Simulation summary

r2SCAN+rVV10 predicts that a free-standing (101) film of 8 cation layers cut from polar orthorhombic (Pca21) HfO2 (polar axis c, at -1.5% biaxial strain, bare) (remark: not checked against measurements; it may have no barrier to the lower form; only metastable) has an effective coordination number (ECoN) of cation layer 1 from the positive polar face of 4.7, an effective coordination number (ECoN) of cation layer 2 from the positive polar face of 6.7, an effective coordination number (ECoN) of cation layer 3 from the positive polar face of 6.6, an effective coordination number (ECoN) of cation layer 4 from the positive polar face of 6.7, an effective coordination number (ECoN) of cation layer 5 from the positive polar face of 6.6 and an effective coordination number (ECoN) of cation layer 6 from the positive polar face of 6.4.